RPBE-D3//r2SCAN+rVV10 predicts that GaMe3 adsorbed on Ge(111), with one Cl on each top Ge atom (coverage 0.80 per nm², intact) (remark: not checked against measurements) has an adsorption energy (negative if bound) of -0.36 eV.
RPBE//rev-vdW-DF2 gives HI adsorbed on Ir(111) precovered with 3.1 acac per nm² (1.61 nm² cell, acac: acetylacetonate) (remark: the same calculation in rev-vdW-DF2 missed its lab check on clean surfaces; the layer has a lower arrangement that the search missed; the search may have missed a lower arrangement of the layer) an adsorption energy (negative if bound) of 0.15 eV.
vdW-DF2 gives N atom adsorbed on the clean Nb(110) surface (coverage 0.81 per nm²) (remark: the same calculation in r2SCAN+rVV10 missed its lab check) an adsorption energy (negative if bound) of -7.36 eV and an adsorption energy (against half a free N2 molecule) of -2.24 eV.
rev-vdW-DF2 predicts that SiI3CH3* on Si/Ti-terminated Ti5Si3(0001) (remark: this method missed its lab check; the program warned about an electronic state; some starts fell apart, so it may be short-lived) has an adsorption energy (negative if bound) of -1.81 eV and a formation energy (against CH4(g), SiH4(g), HI(g) and H2(g)) of -3.77 eV.
r2SCAN+rVV10 predicts that RuCp2 adsorbed on fluorinated wurtzite ZnO(0001), with 5.6 bridging F per nm² (coverage 0.92 per nm², intact) (remark: not checked against measurements; the slab has an unscreened polarization field; a bond of the surface opens) has an adsorption energy (negative if bound) of -1.31 eV.
ωB97M-V//r2SCAN+rVV10 predicts that CoCp(CO)2 adsorbed on fluorinated bixbyite In2O3(111), with 3.4 bridging F per nm² (coverage 0.56 per nm², intact) (remark: not checked against measurements) has an adsorption energy (negative if bound) of -1.10 eV.
RPBE//rev-vdW-DF2 gives Ti(N(CH3)2)4 adsorbed on Si-terminated C54-TiSi2(111) precovered with 5.5 I per nm² (1.82 nm² cell) (remark: the same calculation in rev-vdW-DF2 missed its lab check on clean surfaces) an adsorption energy (negative if bound) of 0.88 eV.
r2SCAN+rVV10//rev-vdW-DF2 predicts that adsorbed SiCl4 on the silicon-terminated (10-12) surface of TaSi2 already bearing 6.5 CH3 per square nanometer (1.53 nm² cell) (remark: the same calculation in rev-vdW-DF2 missed its lab check on clean surfaces; the surface itself rearranges) has an adsorption energy (negative if bound) of -0.38 eV and a change in adsorption energy from the clean surface (positive if weaker) of 0.04 eV.
rev-vdW-DF2 predicts that CH3 adsorbed on Al-terminated γ-TiAl(110) precovered with 8.8 Cl per nm² (1.37 nm² cell) (remark: this method missed its lab check on clean surfaces; the surface itself rearranges; the layer has a lower arrangement that the search missed; the search may have missed a lower arrangement of the layer; may include a further rebuilding of the surface; the layer is metastable) has an adsorption energy (negative if bound) of -2.45 eV.
r2SCAN+rVV10//rev-vdW-DF2 predicts that C2H2 on the Al/Co-terminated (110) surface of CoAl at an initial CO coverage of 4.4 nm⁻² (0.91 nm² cell) (remark: the same calculation in rev-vdW-DF2 missed its lab check on clean surfaces; the energy of spin polarization is rev-vdW-DF2's; the slab's lower magnetic state isn't used) has an adsorption energy (negative if bound) of -3.43 eV and a change in adsorption energy from the clean surface (positive if weaker) of 0.05 eV.
r2SCAN+rVV10//rev-vdW-DF2 predicts that N2 on Ru(0001) with 1.9 chd nm⁻² preadsorbed (1.59 nm² cell, chd: 1,3-cyclohexadiene) (remark: the same calculation in rev-vdW-DF2 missed its lab check on clean surfaces) has an adsorption energy (negative if bound) of -0.75 eV.
RPBE//rev-vdW-DF2 gives Sc(Me-amd)3 adsorbed on Al/Sc-terminated Al3Sc(111) (Me-amd: N,N'-dimethylacetamidinate) (remark: the same calculation in rev-vdW-DF2 missed its lab check) an adsorption energy (negative if bound) of 0.24 eV.
RPBE//rev-vdW-DF2 gives MoBr4 on Mo3Si(110) with Si termination and an H precoverage of 14.8 per nm² (1.35 nm² cell) (remark: the same calculation in rev-vdW-DF2 missed its lab check on clean surfaces; the layer rearranges into a higher form than its reference, and a lower one may exist; an adsorbed state may be short-lived) an adsorption energy (negative if bound) of -1.06 eV.
optB88-vdW//rev-vdW-DF2 predicts that AlH(CH3)2 on Al3Ta(110) with Al termination and an Br precoverage of 7.2 per nm² (1.4 nm² cell) (remark: the same calculation in rev-vdW-DF2 missed its lab check on clean surfaces; the surface itself rearranges; the layer rearranges into a lower form than its reference; may include a further rebuilding of the surface) has an adsorption energy (negative if bound) of -1.20 eV.
r2SCAN+rVV10//rev-vdW-DF2 predicts that MoBr4* on CH3-precovered Mo(110), 7.1 CH3 nm⁻² (1.12 nm² cell) (remark: the same calculation in rev-vdW-DF2 missed its lab check on clean surfaces) has an adsorption energy (negative if bound) of -1.76 eV.
HSE06-D3//r2SCAN+rVV10 predicts that ZrCl4 at the mono-F-terminated Si(111) surface, one F per topmost Si (coverage 0.87 per nm², intact) (remark: not checked against measurements; an idealized termination; at best metastable, as a reacted form is lower in r2SCAN+rVV10) has an adsorption energy (negative if bound) of -0.47 eV.